Crystal	Symmetry	System	Functional	Remark	Result
RhPd5Au3	No. 44	-	r2SCAN	doubtful	energy of mixing from RhPd8 and RhAu8 in the I4/mmm structure -55.02 meV/atom
CdZn2O3	Pm	Fe substituting for Zn (site 2 of 4), 1 in 8	r2SCAN	doubtful: the moment doesn't fit the electron count, so bands are partly filled on this k-mesh	computed widest gap near the Fermi level 0.386 eV; computed gap between filled and empty levels 0.000 eV
(11-20)-oriented ordered In0.8Ga0.2As0.2Sb0.8 surface	No. 160	film thickness 6.7 Å	HSEsol	doubtful: this k-mesh is coarse for a metal	electron affinity 4.35 eV
LaAu3Ge	Cm	(010) surface, 6.5 Å film	HSE06	-	density of states within about 0.2 eV of the Fermi level 0.411 states/eV per atom
CaSbF6	No. 148	-	LDA	-	computed band gap 0.00 eV
NbAuAl	P-6m2	-	HSE06	-	density of states within about 0.2 eV of the Fermi level 0.467 states/eV per atom; mean Fermi velocity 3.308 10⁵ m/s
(10-10)-oriented TiCrAs surface	No. 189	film thickness 11.4 Å	PBEsol+DMFT	-	largest lasting moment of a d shell in the paramagnet 2.923 μB; largest instantaneous moment of a d shell 3.343 μB
(10-10)-oriented 2H-silver aluminate surface	-	film thickness 12.5 Å	AM05	-	electron affinity 4.03 eV